First-principles data

Crystal  System  Theory  Remark  Result
bare Cu(111)  surface Cu atom (bonded to 9 Cu, and to Si of the adsorbate; level with the adsorbate-free surface's top heavy atom; Cu-Cu 2.48 to 2.55 Å, Cu-adsorbate Si 2.26 Å) beside reacted Si(nPr)Cl3 (split into C3H7Cl2Si (on Cu) and Cl (on Cu)), coverage 1.14 per nm²  PBEsol ΔSCF on r²SCAN+rVV10 geometries  its lab check passed, but had no case like this; other products may be lower  core-level Cu 2p3/2 binding energy (from the Fermi level, calibrated to one measured line) 933.22 eV; core-level Cu 2p3/2 binding-energy shift (relative to the substrate's own line) 0.41 eV
bare TiN(100)  reaction C5H7O2* + H2 → Hacac + H* at a full inhibitor layer of acetylacetone (enol) (bound by Hacac → C5H7O2* + ½ H2; 3.4 per nm²), 1.78 nm² cell, gas at 10 Pa  transition-state theory on rev-vdW-DF2//r²SCAN+rVV10  r2SCAN+rVV10 missed its lab check on layers' densities and losses  Arrhenius activation energy of the reaction from the adsorbed state (250 °C) 1.35 eV; log10 of the rate constant of the reaction from the adsorbed state in s⁻¹ (250 °C) -1.2; log10 of the reverse rate constant in s⁻¹ (250 °C) 12.7; log10 of the reaction probability per collision (250 °C) -15.4
amorphous In-Ga oxide (In:Ga = 1:1)  O atom (bonded to 2 In and 1 Ga; 3.05 Å from the defect) at an O vacancy (charge +2; the missing O was bonded to 1 In and 3 Ga; nearest metals In at 2.0 Å, Ga at 2.3 Å, Ga at 2.5 Å, Ga at 2.6 Å and Ga at 2.9 Å)  r2SCAN  not checked against measurements; a learned potential made the glass; without the cell's charged background, about 0.2 eV higher per unit of positive charge; with the core hole its sign may differ  initial-state O 1s binding-energy shift (relative to its element's mean in the defect-free film) 0.33 eV; initial-state O 1s binding-energy shift (relative to the same atom without the defect) 0.18 eV
PSG with a 1:8 P:Si atomic ratio (modeled as Si32P4O74)  reaction P-O + H2 → P-H + H-O of one molecule with one P-O bond, attack at P 4-fold coordinated by O, leaving O linked to 1 P and 1 Si with a 147° bond angle, one 1.58 Å bond chosen for low product energy  transition-state theory on r²SCAN+rVV10  not checked against measurements; the glass is a bond-switching model; may be several orders of magnitude too high; the highest of 2 saddles; the H passes by way of another atom; a higher saddle may lie on the way; no tunnelling or back reaction  log10 of the rate constant in s⁻¹ (once the molecule is beside the bond, 25 °C) -24.0; log10 of the rate per bond in s⁻¹ (in equilibrium with the gas at 1 bar, 25 °C) -29.8